First-principles data

Cs3RbTeSSe4 (Cm) by HSE06 -> volume per atom 39.6 Å3/atom
Al4CuNiRu2 (I4mm) by PBEsol -> volume per atom 12.8 Å3/atom
Ni2CoFe6Mn6 (Cm) by MACE-MPA-0 (machine-learned potential) -> volume per atom 10.9 Å3/atom
Ru5TaTi4 (P4/mmm) by r2SCAN -> volume per atom 14.7 Å3/atom
Cu2Ru10W3Mo (Imm2) by r2SCAN -> volume per atom 13.8 Å3/atom
MgSc2O (R3m) by r²SCAN+D3(BJ) -> volume per atom 17.1 Å3/atom
Au4InSb3O8 (R-3m) by r2SCAN -> volume per atom 16.6 Å3/atom
NaBTiO4 (I-4) by PBEsol -> volume per atom 12.7 Å3/atom